Calculated properties

At the DFT (r2SCAN) level, ordered Sr0.5Ca0.5TiO3 (1 0 0) in No. 121 (8.1 Å film) shows a surface energy σ of 1.19 J m-2.
At the r2SCAN+rVV10 level, Au substituting for Pt in L12 Fe3Pt in Pm-3m (1 in 8) shows a density of electronic states g(E) within roughly 0.4 eV on either side of the Fermi level of 0.842 states/eV per atom, a spin polarization ratio near the Fermi energy of -74.61 %, a total spin moment per cell of 73.86 Bohr magnetons and a largest atomic spin magnetic moment of 3.074 Bohr magnetons.
According to DFT (r2SCAN), the (100) surface of PdAu2In in I-4m2 (10.3 Å film) has a WF of 4.65 eV.
At the PET-OMat-S (machine-learned potential) level, Cu2Ni3Ru in No. 156 shows a Voigt–Reuss–Hill shear modulus of 83.36 GPa, an E_VRH of 218.4 GPa, a c11 of 337.6 GPa, a c12 of 140.9 GPa, a c13 of 111.0 GPa and a c33 of 324.6 GPa.
According to hybrid DFT (HSE06), an ultrathin sheet of InSb2Se has a density of electronic states g(E) within roughly 0.4 eV on either side of the Fermi level of 0.381 states/eV per atom.
According to DFT (PBEsol), CrV3 in No. 71 has a V/N of 12.4 Å³ per atom.
According to r2SCAN+rVV10, a bromine dopant on a selenium site (Br_Se) in ordered Hg0.5Zn0.5S0.75Se0.25 in No. 8 (1 in 4) (remark: doubtful: it includes the strain energy of another functional's geometry) has a substitutional energy of 0.63 eV.
According to hybrid DFT (HSE06), a neutral Al-on-Pd antisite (next to 4 Pd and 8 Pt) in Pt4Pd3Al in I4/mmm (32-atom cell) has a density of electronic states g(E) within roughly 0.4 eV on either side of the Fermi level of 0.624 states/eV per atom.